According to PBE, B2 ZrRu (#221) has a N(E) within ~0.2 eV of E_F of 0.304 states/eV per atom and an average Fermi velocity of 5.992 10⁵ m/s.